DFT results

Within r²SCAN, S on As's site at the Al core of the 30° Shockley partial in AlAs (F-43m) (Burgers vector 1/6⟨112⟩, line along ⟨110⟩, glide plane (111), core structure: glide set, with its core atoms paired along the line, one defect per 16.1 Å of line) is found to have a nearest-neighbour distance of S in the bulk, charge state +1 of 2.47 angstrom and a q_Löwdin(S), bulk, defect charge +1 of -0.24 e.